am-SiO2 with a surface OH concentration of 4.1 per nm², C atom (in a molecule with no bond to the surface; bonded to H and 2 C) of intact adsorbed hexafluoroacetylacetone (enol), surface coverage 0.69 nm⁻²; HSE06 ΔSCF on r²SCAN+rVV10 geometries (remark: not checked against measurements; one small patch, and a learned potential made the glass; the surface is metastable, as it has a lower form); C 1s core-level shift relative to C bonded to H and 2 C in gas-phase Hhfac: -0.69 eV